DFT results

Within r2SCAN, hcp yttrium(10-11) (space group #194) (terminated by Y over Y) is found to have a change in distance of the outermost Y atoms from the slab midplane on relaxation of -0.09 Å. Within r²SCAN+U, triclinic CuNi₉O₁₀(2-21) (space group #2) (terminated by CuNi₉O₁₀ over CuNi₉O₁₀) is found to have a change in distance of the outermost O atoms from the slab midplane on relaxation of 0.00 Å, a change in distance of the outermost Ni atoms from the slab midplane on relaxation of -0.03 Å and a change in distance of the outermost Cu atoms from the slab midplane on relaxation of 0.12 Å. The (001) surface plane of monoclinic Te₂O₅ (tellurium pentoxide) (space group #4) (terminated by O over Te) was studied in r2SCAN, where its change in distance of the outermost O atoms from the slab midplane on relaxation equals 0.00 Å. monoclinic copper(II) niobate(011) (space group #14) (terminated by O over O and O) was studied in r2SCAN, where its change in distance of the outermost O atoms from the slab midplane on relaxation equals -0.05 Å. Within r2SCAN, monoclinic Sr₂Al(100) (space group #12) (terminated by Sr over Sr and Al) is found to have a change in distance of the outermost Sr atoms from the slab midplane on relaxation of -0.07 Å. Within r2SCAN, hexagonal La₃CuSnS₇(11-20) (space group #173) (terminated by La over La and 2 S) is found to have a change in distance of the outermost La atoms from the slab midplane on relaxation of -0.28 Å. Within r²SCAN+rVV10, tetragonal CuIn₂PSe₂(116) (space group #119) (terminated by Se over CuIn₂P) is found to have a change in distance of the outermost Se atoms from the slab midplane on relaxation of 0.04 Å. monoclinic La₂NiAgZn(100) (space group #11) (terminated by Zn over Ag) was studied in r2SCAN, where its change in distance of the outermost Zn atoms from the slab midplane on relaxation equals -0.31 Å. orthorhombic TiGeSi(001) (space group #63) (terminated by TiGeSi over TiGeSi) was studied in r2SCAN, where its change in distance of the outermost Ti atoms from the slab midplane on relaxation equals -0.13 Å, its change in distance of the outermost Ge atoms from the slab midplane on relaxation equals 0.19 Å and its change in distance of the outermost Si atoms from the slab midplane on relaxation equals -0.07 Å. tetragonal SrZn₄Ge₃(102) (space group #123) (terminated by Zn over Ge) was studied in r2SCAN, where its change in distance of the outermost Zn atoms from the slab midplane on relaxation equals -0.79 Å. rhombohedral ordered Mg₀.₅Cd₀.₅Te₀.₅Se₀.₅(11-20) (space group #160) (terminated by MgCdTeSe over MgCdTeSe) was studied in r²SCAN+rVV10, where its change in distance of the outermost Mg atoms from the slab midplane on relaxation equals -0.71 Å, its change in distance of the outermost Cd atoms from the slab midplane on relaxation equals -0.40 Å, its change in distance of the outermost Te atoms from the slab midplane on relaxation equals 0.49 Å and its change in distance of the outermost Se atoms from the slab midplane on relaxation equals -0.18 Å. Within r2SCAN, the (001) surface plane of orthorhombic Hg(OH)F (mercury hydroxyfluoride) (space group #19) (terminated by OHF over Hg) is found to have a change in distance of the outermost O atoms from the slab midplane on relaxation of -0.13 Å, a change in distance of the outermost F atoms from the slab midplane on relaxation of 0.07 Å and a change in distance of the outermost H atoms from the slab midplane on relaxation of -0.02 Å. Within r2SCAN, the (10-11) surface of Fe3Ge2 (space group R-3m) (ending in FeGe over Ge) is found to have a change in distance of the outermost Fe atoms from the slab midplane on relaxation of -0.06 Å and a change in distance of the outermost Ge atoms from the slab midplane on relaxation of 0.14 Å. Within r2SCAN, the (001) surface of LaPdAuGe2 (space group P4/nmm) (ending in half a plane of Au over Ge) is found to have a change in distance of the outermost Au atoms from the slab midplane on relaxation of -0.52 Å. Within r2SCAN, monoclinic TaW(310) (space group #12) (terminated by TaW over TaW) is found to have a change in distance of the outermost Ta atoms from the slab midplane on relaxation of -0.01 Å and a change in distance of the outermost W atoms from the slab midplane on relaxation of -0.11 Å. The (110) surface plane of orthorhombic CaAlO(BO₃) (space group #37) (terminated by Ca over O and B) was studied in r2SCAN, where its change in distance of the outermost Ca atoms from the slab midplane on relaxation equals -0.33 Å. monoclinic Zr₃Fe(001) (space group #12) (terminated by Zr over Zr and Fe) was studied in r2SCAN, where its change in distance of the outermost Zr atoms from the slab midplane on relaxation equals -0.21 Å. orthorhombic CoPt(001) (space group #51) (terminated by Pt over Co) was studied in r2SCAN, where its change in distance of the outermost Pt atoms from the slab midplane on relaxation equals -0.04 Å. Within r²SCAN+rVV10, the (010) surface plane of orthorhombic ZrS₃ (zirconium trisulphide) (space group #63) (terminated by 2 S over Zr) is found to have a change in distance of the outermost S atoms from the slab midplane on relaxation of 0.01 Å. rhombohedral Ni₂AuSn₄(01-12) (space group #166) (terminated by Sn over NiSn) was studied in r2SCAN, where its change in distance of the outermost Sn atoms from the slab midplane on relaxation equals 0.00 Å. Within r2SCAN, tetragonal SrCu₂As₂(103) (space group #139) (terminated by Cu over As) is found to have a change in distance of the outermost Cu atoms from the slab midplane on relaxation of -0.46 Å. Within r2SCAN, monoclinic Ca₄Ni₂Zn₃(100) (space group #12) (terminated by Ca over Zn) is found to have a change in distance of the outermost Ca atoms from the slab midplane on relaxation of -0.32 Å. The (010) surface plane of monoclinic Na₂Zn(OH)₄ (sodium tetrahydroxyzincate) (space group #14) (terminated by H over O, OH₂, Na and OH) was studied in r2SCAN, where its change in distance of the outermost H atoms from the slab midplane on relaxation equals 0.03 Å. Within r²SCAN+rVV10, rhombohedral Bi₁₀Te₃(10-11) (space group #166) (terminated by Bi over Te, Bi, Bi, Bi, Bi, Te, Bi, Bi and Bi) is found to have a change in distance of the outermost Bi atoms from the slab midplane on relaxation of -0.13 Å.